Calculations on AlPRu2 (space group P2_1) with r²SCAN yield a calculated density of 8.04 g/cm^3, a formation energy ΔE_cp relative to the most competing phases of 67 meV per atom and a cohesive energy of 5.51 eV atom⁻¹.

With phonons alone in r2SCAN, at 300 K, we obtain for LiN6Ti5 (space group C2/m) (spin-orbit: if heavy) an intrinsic (phonon-limited) resistivity ρ_e-ph at T = 300 K (r²SCAN plus SOC correction, if any) of 27.28 uOhm cm and an electron MFP at 300 K (r²SCAN, incl. SOC correction if any) of 4.3 nm.

Calculations on BiSb2Te3 (space group P-3m1) with r2SCAN+rVV10 yield a calculated density of 6.95 g/cm^3, a formation energy ΔE_cp relative to the most competing phases of 7 meV per atom, a cohesive energy of 2.77 eV atom⁻¹ and a DOS at E_F of 0.01 per eV per atom.

With r²SCAN, we obtain for BaYAlTiO6 (space group Cm) an electronic dielectric permittivity ε_el (r2SCAN meta-GGA) of 4.85.

With HSE, we obtain for Li4Ca3O5 (space group R-3m) a calculated E_g^dir of 6.09 eV.

Calculations on Sc2Se3 (space group R-3m) with r²SCAN yield a calculated energy band gap of 1.64 eV. In the lab, Sc2Se3 (Fddd) shows a band gap of 2.13 eV.

Calculations on TiBeB (space group P63/mmc) with r²SCAN yield a line resistivity at 8 nm linewidth and 300 K (square cross-section, r2SCAN) of 23.5 uOhm cm.

With r²SCAN, we obtain for LaO4SiTl (space group P2_12_12_1) (temperature: 300) a κ_ph ∥ c (300 K, BTE, r2SCAN) of 1.58 W m-1 K-1.

Calculations on ZrRuTe (space group F-43m) with evGW0 yield a calculated energy band gap of 1.36 eV.

With r2SCAN+rVV10, we obtain for ordered Sb2Te0.5Se2.5 (space group R3m) a calculated E_g^dir of 0.15 eV.

With an NMR calculation (GIPAW in r2SCAN-L, calibrated on measured shifts), we obtain for Be2HP (space group Pm) a ³¹P chemical shift of -459 ppm.

Calculations on Sc2Ti2MoIn (space group P4/mmm) with GGA-PBEsol yield a calculated density of 5.79 g/cm^3, a formation energy ΔE_cp relative to the most competing phases of 80 meV per atom and a DOS at E_F of 1.40 per eV per atom.